Computed values

We ran r2SCAN+rVV10 on the (21-30) surface of wurtzite BeS in P63mc and found that its surface energy is 0.81 J/m².
When the (001) orthorhombic CaDy₂Ta₂WN₆ surface in C222₁, orthorhombic is calculated with r2SCAN meta-GGA (remark: may be polar), the surface energy is 2.17 J/m².
When the (112̄0) rhombohedral Cs₆CdTl₆Pb₆ surface in R3̄, rhombohedral is calculated with r2SCAN meta-GGA (remark: may be polar), the surface energy is 0.21 J/m².
When the (100) tetragonal Sr₄PtSb₂ surface in I4̄2d, tetragonal is calculated with r2SCAN meta-GGA (remark: may be polar), the surface energy is 0.76 J/m².
We ran r2SCAN meta-GGA on the (213) chalcopyrite BeSnAs₂ surface (remark: may be polar) and found that its surface energy is 0.96 J/m².
When the (111) tetragonal Ca₃MgS₄ surface in P4/mmm, tetragonal is calculated with r2SCAN meta-GGA, the surface energy is 0.59 J/m².
When the (011̄1) trigonal CaTiSiF₂ surface in P3m1, trigonal is calculated with r2SCAN meta-GGA (remark: perhaps lowered by a distortion), the surface energy is 0.52 J/m².
When the (102) tetragonal FeCoNi₂ surface in P4/mmm, tetragonal is calculated with r2SCAN meta-GGA, the surface energy is 2.17 J/m².
We ran r2SCAN meta-GGA on the (110) cubic Na₈Li(CN₂)₃(N₃)₃ surface in Pm3̄m, cubic (remark: may be polar) and found that its surface energy is 0.66 J/m².
When the (100) monoclinic PbSn₃O₈ surface in P2, monoclinic is calculated with r2SCAN+rVV10, the surface energy is 1.87 J/m².
When the (0001) rhombohedral Be₂(NH₃)B₄N₄F₄ surface in R3, rhombohedral is calculated with r2SCAN+rVV10, the surface energy is 0.20 J/m².
We ran r2SCAN meta-GGA on the (001) triclinic Li₂Cd₃SiTe₆ surface in P1, triclinic and found that its surface energy is 0.21 J/m².
When the (101) surface of CsHgAlSe3 in C2/c is calculated with r2SCAN meta-GGA, the surface energy is 0.15 J/m².
We ran DFT (PBEsol) on the (118) tetragonal Rb₂Zn₂P₂Cl surface in I4/mmm, tetragonal and found that its surface energy is 0.29 J/m².
When the (001) surface of ZrGeSb in P4/nmm is calculated with r2SCAN+rVV10, the surface energy is 1.08 J/m².
We ran r2SCAN+rVV10 on the (101̄1) rhombohedral CsRu(CN)₃ surface in R3m, rhombohedral and found that its surface energy is 0.55 J/m².
We ran r2SCAN meta-GGA on the (100) cubic LiSr₄B₃P₆ surface in Im3̄m, cubic and found that its surface energy is 0.68 J/m².
When the (011̄2) rhombohedral Cu₄Cd₂Zn surface in R3̄, rhombohedral is calculated with r2SCAN meta-GGA, the surface energy is 1.26 J/m².
When the (101) tetragonal MnCoZn₂ surface in I4/mmm, tetragonal is calculated with r2SCAN meta-GGA, the surface energy is 1.84 J/m².
We ran r2SCAN+rVV10 on the (2̄11) triclinic ordered Cs₂Te₁.₅S₁.₅ surface in P1, triclinic and found that its surface energy is 0.31 J/m².
When the (112) orthorhombic gadolinium aluminate surface is calculated with r2SCAN meta-GGA, the surface energy is 1.58 J/m².
We ran r2SCAN+U on the (113) orthorhombic HgNiMn₂O₆ surface in Cmcm, orthorhombic and found that its surface energy is 1.04 J/m².
We ran r2SCAN+rVV10 on the (111) tetragonal BiIn₂S₄ surface in P4/nnc, tetragonal and found that its surface energy is 0.47 J/m².
When the (10-1) surface of PbAs2Po4 in C2/m is calculated with r2SCAN+rVV10, the surface energy is 0.30 J/m².